## cubic AlFe$_2$Ge (space group Fm$\bar{3}$m), Zn substituting for Fe, 1-in-16 replacement
PBEsol results
N(E) within ~0.4 eV of E$_F$: 0.780 states/eV per atom
highest spin magnetic moment among all atomic sites: 0.000 μ_B
near-E$_F$ spin polarization: -0.94 %

## orthorhombic Sn$_4$Zn$_3$AgCa$_2$ (space group C222), Ga substituting for Sn (site 2 of 3), 1-in-12 replacement
HSE06 results
N(E) within ~0.4 eV of E$_F$: 0.222 states/eV per atom

## trigonal Sn$_4$TaS$_7$Se$_3$ (space group P3m1), neutral native S interstitial, calculated in a cell of 45 atoms
LDA results
N(E) within ~0.4 eV of E$_F$: 0.188 states/eV per atom

## monoclinic Pt$_3$SnSe$_8$ (space group P2/m)
rVV10 results
N(E) within ~0.4 eV of E$_F$: 0.233 states/eV per atom

## La8P3NTe4 (space group R-3m), neutral La interstitial, 32-atom cell
optB88-vdW results
N(E) within ~0.4 eV of E$_F$: 0.434 states/eV per atom

## Sr2Au3Zn4Al (space group C222), Ga substituting for Au (5-fold site), 1 in 9
HSE06 results
remark: doubtful: the cells may differ in a second way, such as a distortion that only some of them made, so their differences needn't come from the stated change
N(E) within ~0.4 eV of E$_F$: 0.378 states/eV per atom

## cubic ZnNi$_4$U (space group F$\bar{4}$3m)
HSE06 results
N(E) within ~0.4 eV of E$_F$: 0.668 states/eV per atom

## tetragonal Sn$_4$ZnRu (space group I4/mcm), Ag substituting for Ru, 1-in-4 replacement
r2SCAN results
N(E) within ~0.4 eV of E$_F$: 0.401 states/eV per atom

## rhombohedral perovskite NiLaO$_3$
r2SCAN results
N(E) within ~0.4 eV of E$_F$: 0.274 states/eV per atom

## 1T-NbS2 (space group P-3m1), Si substituting for S, 2.78% Si
optB88-vdW results
remark: doubtful: the cells may differ in a second way, such as a distortion that only some of them made, so their differences needn't come from the stated change
N(E) within ~0.4 eV of E$_F$: 0.481 states/eV per atom

## D022 NbAl3 (space group I4/mmm), Sc substituting for Nb, 11.1% Sc
HSE06 results
N(E) within ~0.4 eV of E$_F$: 0.167 states/eV per atom

## tetragonal NiZnYGe$_2$ (space group I$\bar{4}$m2), Zr substituting for Y, 1-in-5 replacement
r²SCAN+SOC results
N(E) within ~0.4 eV of E$_F$: 0.235 states/eV per atom

## monoclinic ZnAgPd$_3$ (space group C2/m)
r²SCAN+D3(BJ)+SOC results
N(E) within ~0.4 eV of E$_F$: 0.393 states/eV per atom

## orthorhombic Sn$_2$Mg$_2$Sr (space group Cmme), Pb substituting for Sn (4-fold site), 1-in-12 replacement
vdW-DF2 results
N(E) within ~0.4 eV of E$_F$: 0.211 states/eV per atom

## Ir2RhAl8 (space group Immm)
HSE12s results
N(E) within ~0.4 eV of E$_F$: 0.191 states/eV per atom

## tetragonal YMg$_4$Sr$_3$ (space group P4/mmm), neutral native Sr interstitial, calculated in a cell of 32 atoms
r2SCAN results
N(E) within ~0.4 eV of E$_F$: 0.823 states/eV per atom

## tetragonal Mo$_2$WNbSi$_8$ (space group I4/mmm), neutral Mo-site vacancy, calculated in a cell of 24 atoms
MS2 results
N(E) within ~0.4 eV of E$_F$: 0.281 states/eV per atom

## hexagonal Sc$_3$Sb$_2$Te (space group P6$_3$/mmc)
HSE06 results
N(E) within ~0.4 eV of E$_F$: 0.325 states/eV per atom

## triclinic HgAgF$_6$ (space group P$\bar{1}$)
SOGGA11 results
N(E) within ~0.4 eV of E$_F$: 0.267 states/eV per atom

## orthorhombic Fe$_{12}$Zr (space group Immm), neutral N interstitial defect, calculated in a cell of 26 atoms
vdW-DF-C09 results
N(E) within ~0.4 eV of E$_F$: 1.030 states/eV per atom
near-E$_F$ spin polarization: -6.13 %
M$_{tot}$ per cell: 52.39 μ_B
highest spin magnetic moment among all atomic sites: 2.513 μ_B

## monoclinic ordered Ga$_{2.5}$Al$_{1.5}$N$_3$P (space group Cm)
PBEsol results
N(E) within ~0.4 eV of E$_F$: 0.037 states/eV per atom

## monoclinic PdTa$_2$S$_6$ (space group C2/m), Fe substituting for Pd, 1-in-5 replacement
rVV10 results
N(E) within ~0.4 eV of E$_F$: 0.180 states/eV per atom
near-E$_F$ spin polarization: -28.08 %
M$_{tot}$ per cell: 2.088 μ_B
highest spin magnetic moment among all atomic sites: 2.049 μ_B

## tetragonal NiPdPt$_6$ (space group P4/mmm)
BEEF-vdW results
N(E) within ~0.4 eV of E$_F$: 1.440 states/eV per atom
near-E$_F$ spin polarization: -20.18 %
highest spin magnetic moment among all atomic sites: 0.786 μ_B

## triclinic Al$_3$Pd$_7$ (space group P$\bar{1}$)
BEEF-vdW results
N(E) within ~0.4 eV of E$_F$: 0.306 states/eV per atom